Computed values

[r2SCAN+rVV10] Hg3Tl2S4 in Ibam: net spin moment = 0.00 μ_B/atom
[r²SCAN] Fe3Ba2O6Te in I4/mmm: maximum magnetic moment on an individual atom = 3.49 Bohr magnetons, magnetisation μ0M = 0.00 T, energy gain of the FM state over the most stable alternative spin configuration = -490 meV per magnetic atom